Crystal  Case  Theory  Largest spin moment on one atom [μB]
MnBi2Te4  nanosheet  HSE03  4.427
Cr2Se2Te  nanosheet, 0°-stacked bilayer with Te directly above non-interfacial Se  HSE06  3.351
CoI2  sheet, two layers, parallel, I over I  HSE06  1.356
CoCl2  nanosheet, two monolayers in the same orientation, chlorine above chlorine  LDA+U  2.640